Calculated properties

According to DFT (PBEsol), NbO [Pm-3m] has an electronic DOS in a window of about ±0.2 eV centered on the Fermi energy of 0.373 states/eV per atom, a Voigt–Reuss–Hill shear modulus of 162.2 GPa, an E_VRH of 404.1 GPa, an elastic stiffness constant C11 of 588.8 GPa, an elastic stiffness constant C12 of 102.6 GPa and an elastic stiffness constant C44 of 123.1 GPa. According to MACE-MPA-0 (machine-learned potential), Pd3Cu3Sn2 [P-6m2] has a lowest optical phonon frequency at Γ (imaginary shown as negative) of 55.19 cm-1. At the DFT (r2SCAN) level, moissanite-6H (SiC) (initialized in form 1 of P63mc) shows a calculated Eg^dir of 3.577 eV. Measurements on SiC (3C, F-43m) find a smallest direct gap of 6.0 eV (298 K). At the DFT (r2SCAN) level, Li4ICl3 [Pm-3m] shows an E_form of -1.85 eV/atom. At the DFT (PBEsol) level, body-centered cubic Ba shows a bulk modulus K of 9 GPa. Experimentally, it has a bulk modulus of 10.3 GPa (bcc, 298 K, annealed). At the DFT (PBE) level, ScInN2 [R3m] shows an electron effective mass m* of 0.20 m₀. According to DFT (r2SCAN), Ni2Si [I4/mmm] has an electronic DOS in a window of about ±0.2 eV centered on the Fermi energy of 0.439 states/eV per atom and a ⟨vF⟩ of 6.066 10⁵ m/s. According to DFT (PBEsol), Ru2RhPt [I4/mmm] has an elastic stiffness constant C13 of 224.3 GPa, an elastic stiffness constant C33 of 506.0 GPa, an elastic stiffness constant C44 of 237.3 GPa, a ħω_p (directional average) of 8.889 eV, an in-plane Drude plasma frequency of 8.853 eV and an unscreened plasma frequency along c of 8.962 eV.